Calculated properties

1. polar orthorhombic HfO₂ (space group 29) with a cation-site Ce fraction of 6.25%, (001) film, +3% biaxial strain, one Hf₃₀Ce₂O₆₄ SQS: r2SCAN+rVV10 average Bader charge of Hf 2.73 e